DFT results

When Sn3N4 [P31c] (uniaxial [1-100] strain of +2.4%) is calculated with DFT (PBEsol), the a-axis length is 9.250 Å, the lattice parameter c is 6.546 Å, the mass density is 5.740 g/cm³, the mean nearest-neighbour distance is 2.034 Å, the shortest Sn–neighbor distance in the first coordination shell is 2.027 Å and the distance from tin to the furthest atom in its first coordination sphere is 2.070 Å. When unstrained Sn3N4 (γ, spinel, Fd-3m) is measured, the density is 7.42 g/cm³.